Crystal	Symmetry	Case	Functional	Remark	Result
Ge₃SiO₈	C2/m	-2.4% axial strain in the [100] direction	PBEsol	-	energy relative to the unstrained structure 3.446 meV per atom; axial stress under uniaxial loading (tensile positive) -5.101 GPa
NbV₂MoS₆	R3	-	r2SCAN	doubtful: it relaxed to a cell whose proportions differ from the given one's by over 8%	electronic density of states near the Fermi level (within about 0.2 eV) 0.692 states/eV per atom; spin polarisation of the electronic states near the Fermi level 19.61 %; highest spin magnetic moment among all atomic sites 1.917 Bohr magnetons